Simulation summary

Within rev-vdW-DF2, the band of the bend of OH bonded to Al (the higher in wavenumber of 2 such; one mode per cell) at the reacting site before the step Al-O-H* + Hf(NMe2)4 → Al-O-Hf(NMe2)3* + HNMe2 (earlier: AlMe3 monomer binds at O-H and loses Me as CH4, then H2O replaces the grafted group's Me with OH, releasing CH4 (twice)) on α-cristobalite SiO₂(101) surface with 4.9 single silanol groups per nm² (1.6 nm² cell) (remark: such values missed their lab check in r2SCAN+rVV10; less sure, as it couples to atoms that were held) is found to have a harmonic vibrational frequency of 688 1/cm. The band of the bend of OH bonded to two Hf (the 3rd highest in wavenumber of 5 such; 2 modes per cell) at the reacting site after the step O-H* + TiCl4 → O-TiCl3* + HCl on OH-covered monoclinic HfO₂(1̄11) (2.3 terminal OH nm⁻², 2.3 bridging OH nm⁻²) (1.3 nm² cell) was studied in r2SCAN+rVV10 (remark: such values missed their lab check in r2SCAN+rVV10; the product may have lower forms), where its ω_harm (intensity-weighted mean) equals 923 1/cm and its ω_harm (D in place of H) equals 671 1/cm. Within r2SCAN, the phosphorus–vacancy complex (PN–VN) in α-gallium nitride (charge +3, Cs symmetry, local vibrational mode: the 2nd highest of 3, in a phonon gap) (remark: its lab check passed, but had no case like this) is found to have a harmonic frequency of 430 1/cm. Within r2SCAN, the carbon–vacancy complex (CN–VN) in boron nitride (BN) (space group F4̄3m, no. 216) (charge +2, Cs symmetry, local vibrational mode: the only one, mainly a stretch of B-C) (remark: may lie within the host's longitudinal optical band) is found to have a harmonic frequency of 1386 1/cm, an ω_harm (¹²C → ¹³C at the defect's C) of 1365 1/cm and a harmonic vibrational wavenumber after ¹¹B → ¹⁰B isotope substitution at a site 1.48 Å from the C of the defect of 1414 1/cm. Within PBEsol at r2SCAN's lattice, the phosphorus–vacancy complex (PGe–VO) in α-quartz germanium dioxide (space group P3₁21, no. 152) (charge -1, C1 symmetry, local vibrational mode: the 3rd highest of 7, mostly of atoms other than the defect's P, in a phonon gap) (remark: its lab check passed, but had no case like this) is found to have a harmonic frequency of 648 1/cm. The band of the bend of OH bonded to Ga and In (the 2nd highest in wavenumber of 4 such; one mode per cell) at the reacting site before the step O-H* + O-WF5* → (O)2WF4* + HF (earlier: WF6 binds at O-H and loses F as HF) on amorphous InGaZnO₄ slab bearing 6.9 OH per square nanometer of surface (1.2 nm² cell) was studied in r2SCAN+rVV10 (remark: such values missed their lab check in r2SCAN+rVV10; one small patch, and a learned potential made the glass), where its harmonic vibrational frequency equals 1026 1/cm and its ω_harm (D in place of H) equals 768 1/cm. The band of the bend of SiH bonded to three Si (4 modes per cell) at the reacting site before the step Br* + H* → HBr(g) (at two bonded surface atoms (Ge-Br and Ge-H)) on Si(110) surface with all other sites capped by H (1.3 nm² cell) was studied in rev-vdW-DF2, where its ω_harm (intensity-weighted mean) equals 600 1/cm. Within r2SCAN, N on O's site next to a vacancy of Y in cubic Y2O3 (space group Ia-3) (charge +4, C1 symmetry, local vibrational mode: the 4th highest of 6) (remark: its lab check passed, but had no case like this) is found to have a harmonic frequency of 767 1/cm and a harmonic vibrational frequency with the defect's ¹⁴N replaced by ¹⁵N of 747 1/cm. The phosphorus–phosphorus complex (PIn–PIn) in cubic indium phosphide (space group F4̄3m, no. 216) (charge 0, C1 symmetry, local vibrational mode: the 5th highest of 15 found about its light atoms) was studied in r2SCAN (remark: further local modes may be missing; may lie within the host's longitudinal optical band), where its harmonic frequency equals 357 1/cm. Within HSE06 at r2SCAN's lattice, the chlorine–hydrogen complex (Cl_Te–Hᵢ) in sphalerite zinc telluride (charge 0, C2v symmetry, local vibrational mode: the 2nd highest of 4, a bend or wag of H across its bonds to Zn and Zn) is found to have an ω_harm (64-site cell, 1 k-point) of 703 1/cm. Within PBEsol, the band of the skeletal bend at CH bonded to two C, Pt and Ru (the lower in wavenumber of 2 such; one mode per cell) at the reacting site after the step Pt(MeCp)Me3 → C9H15Pt* + H* (Pt(MeCp)Me3 dissociates at a C-H bond of the ring's methyl) on bare Ru(0001) (1.0 nm² cell) (remark: such values missed their lab check in r2SCAN+rVV10; the product may have lower forms) is found to have a harmonic vibrational frequency of 462 1/cm. The arsenic–hydrogen complex (As_B–Hᵢ) in c-boron arsenide (charge 0, C3v symmetry, local vibrational mode: the highest of 2, mainly a stretch of As-H) was studied in r2SCAN, where its harmonic frequency equals 1863 1/cm, its ω_harm (64-site cell, 1 k-point) equals 1835 1/cm and its harmonic frequency with the defect's H replaced by D equals 1323 1/cm. The boron–magnesium complex (BC–MgC) in diamond (carbon) (charge 0, Cs but nearly C3v symmetry, local vibrational mode: the 2nd highest of 2) was studied in HSE06 at r2SCAN's lattice, where its harmonic frequency equals 1392 1/cm. The band of the La-O stretch of O bonded to Hf and three La (mixed with the La-O stretch of OH bonded to three La; the lower in wavenumber of 2 such; one mode per cell) at the reacting site after the step O-H* + O-HfCl3* → (O)2HfCl2* + HCl (earlier: HfCl4 binds at O-H and loses Cl as HCl) on hydroxyl-covered (0001) facet of hexagonal-phase La₂O₃ (10.0 OH/nm²) (1.2 nm² cell) was studied in rev-vdW-DF2 (remark: such values missed their lab check in r2SCAN+rVV10; one of several forms of this termination; the product may have lower forms; less sure, as it couples to atoms that were held), where its harmonic vibrational frequency equals 292 1/cm. The band of the symmetric C-H stretch of CH3 bonded to N (2 modes per cell) at the reacting site after the step SiMe2(NMe2)2 → SiMe2(NMe2)* + NMe2* on adsorbate-free α-Al₂O₃(0001) (1.4 nm² cell) was studied in rev-vdW-DF2 (remark: such values missed their lab check in r2SCAN+rVV10; other bonds also changed, which the equation doesn't show; the product may have lower forms), where its ω_harm (intensity-weighted mean) equals 2929 1/cm. Within r2SCAN+rVV10, the band of the antisymmetric As-H stretch of AsH2 bonded to Si (one mode per cell) at the reacting site after the step AsH3(g) → AsH2* + H* (at the two atoms of one dimer (bare Si and bare Si)) on clean Si₀.₂₅Ge₀.₇₅(001)(2×1) (2.5 nm² cell) (remark: the product may have lower forms) is found to have a harmonic vibrational frequency of 2147 1/cm, a 0→1 transition wavenumber (Morse oscillator estimate) of 2067 1/cm and an ω_harm (D in place of H) of 1529 1/cm.